Simulation summary

* H-terminated Si(100)-(2×1) (one H per dimer atom), etch step (*Si)2(*SiH)SiCl + HF(g) → (*Si)2SiClF + *SiH2 (HF breaking the Si-Si dimer bond), lateral cell size: 1.18 nm²: r2SCAN+rVV10 Si-F distance at the transition state (a bond that the reaction forms) 2.01 Å, Si-H distance at the transition state (a bond that the reaction forms) 1.92 Å, scissile F–H bond length in the transition structure 1.06 angstrom, TS bond distance of the Si–Si bond cleaved in the reaction 2.94 angstrom, lower bound on the wavenumber of the unstable (imaginary) mode at the TS 503 1/cm
* amorphous SiO$_2$ with a surface OH concentration of 4.1 × 10¹⁴ cm⁻², etch step (*O)2Si(OH)2 + HF(g) + NH3(g) → (*O)SiF(OH)2 + *OH + NH3(g) (HF breaking the Si-O back bond, with NH3 as the proton's relay), initial Si site coordination: 4 O at 1.60/1.63/1.64/1.64 Å, A$_{cell}$ = 1.45 nm²: r2SCAN+rVV10 (remark: one patch of a glass that a learned potential made; one site of one small amorphous model; the saddle covers only a later part of the step; the surface is metastable, as it has a lower form) Si-F separation at the saddle point (bond formed in the reaction) 1.61 angstrom, N-H separation at the saddle point (bond formed in the reaction) 1.01 angstrom, O-H separation at the saddle point (bond formed in the reaction) 1.09 angstrom, r(F-H) at the TS, bond broken 3.13 angstrom, r(N-H) at the TS, bond broken 1.47 angstrom, r(Si-O) at the TS, bond broken 2.24 angstrom